[r2SCAN+rVV10] CaMg2Bi2 [P-3m1]: calculated density = 5.68 g/cm³, signed distance to the hull of all other phases (positive above) = -94 meV per atom, cohesive energy = 2.88 eV per atom [experiment: density = 5.8 g/cm³ (Al2CaSi2 type, direct density measurement)]
[a hydrogen-like model (on r2SCAN+rVV10's band mass)] rhombohedral As4 Cd1 In4 Se1 [R3m, No. 160], hydrogen at an interstitial site (Hᵢ) (remark: a hydrogen-like estimate): donor ionisation energy EC − ED calculated with HSE06 = 0.00 eV, distance of the deepest charge transition level from the closer band edge, calculated with HSE06 = 0.00 eV
[DFT-HSE06] orthorhombic O3 Ra1 Zn2 [Immm, No. 71]: calculated direct band gap = 3.42 eV
[DFT-r2SCAN] tetragonal Ga2 Sn1 Te1 [I4̄2d, No. 122]: calculated direct band gap = 0.29 eV
[DFT-r2SCAN] triclinic Hf6 O35 Sr24 Te1(120) surface [P1, No. 1]: surface energy = 0.73 J m-2
[DFT-r2SCAN] orthorhombic Ga1 La1 Pd2 [Pnma, No. 62]: cell volume per atom = 19.9 A^3/atom
[r2SCAN, against HSE06's band edges] rhombohedral Ni1 Si64 [R3̄m, No. 166], fluorine at an interstitial site (Fᵢ): donor transition level below the conduction band minimum = 0.25 eV, acceptor ionization energy ΔEA from the valence band edge = 0.64 eV, deepest defect level measured from the nearest band edge = 0.25 eV
[DFT-r2SCAN] triclinic Co3 Fe3 Ga6 Zr1 [P1̄, No. 2]: bulk modulus B0 = 139 GPa